compound, case, theory, remark, ¹⁷O quadrupole coupling C_Q (eQV_zz/h) [MHz]
reduced-density amorphous InGaZnO₄ (ρ = 4.75 g cm⁻³), "O atom (bonded to 1 In and 2 Ga at 1.81 to 2.23 Å), no defects, quench #1", LAK on r2SCAN geometries, "such values missed their lab check; a learned potential made the glass; the sign means little, as η is near 1", 3.57